When RuCl2(CO)3* → RuCl2(CO)2* + CO* on Ru(0001) precovered with 23.6 B atoms/nm² (supercell area of 1.02 nm²) is calculated with optB88-vdW//rev-vdW-DF2 (remark: the same calculation in rev-vdW-DF2 missed its lab check on clean surfaces' barriers; the layer has a lower arrangement that the search missed; the barrier may be too high, as the path starts above the reactants' lowest state; the saddle has no imaginary mode on a rigid slab; the search may have missed a lower arrangement of the layer; a lower path, on which other bonds change too, may exist), the energy of the transition state relative to the gas-phase reactant is -2.12 eV and the energy of the transition state less that on the clean surface, both relative to the gas is 2.42 eV.
We ran RPBE//rev-vdW-DF2 on the reaction Rh(acac)(cod)* → Rh(acac)* + cod* on Rh(111) precovered with 10.2 H per nm² (1.57 nm² cell, acac: acetylacetonate, cod: 1,5-cyclooctadiene) (remark: only an estimate, as no saddle converged) and found that its energy of the transition state relative to the gas-phase reactant is 2.28 eV.
When the reaction Mo(C6H6)2* → Mo(cyclo[CCHCHCHCHCH])(C6H6)* + H* on Mo(321) precovered with 6.6 CO per nm² (1.67 nm² cell) is calculated with RPBE//rev-vdW-DF2, the energy of the transition state relative to the gas-phase reactant is 0.96 eV.
When the reaction Ir(MeCp)(cod)* → Ir(MeCp)* + cod* on Ir(111) precovered with 1.2 (MeCp) per nm² (1.61 nm² cell, cod: 1,5-cyclooctadiene) is calculated with RPBE//rev-vdW-DF2 (remark: a lower path, on which other bonds change too, may exist; DFT didn't follow the whole path), the energy of the transition state relative to the gas-phase reactant is 3.51 eV.